First-principles data

| Crystal | System | Functional | Remark | ΔE_vac (P+ surface minus P− surface) [eV] |
|---|---|---|---|---|
| a free-standing (011) film of 8 cation layers cut from polar orthorhombic (Pca21) ZrO2 | polar axis c, with 1 × (3 O replaced by 2 N) on each face per 38 Å² cell | r2SCAN on r2SCAN+rVV10 geometries | not checked against measurements; it may have no barrier to the lower form; only metastable | -0.96 |
| free-standing Hf₀.₅Zr₀.₅O₂ slab (parent phase: polar orthorhombic Pca21, orientation: (100), cation layers: 6) | polar axis c, Hf and Zr in alternate planes, with 1 HF taken up on each face per 26 Å² cell | PBEsol on r2SCAN+rVV10 geometries | not checked against measurements; sensitive to the arrangement of H | -0.20 |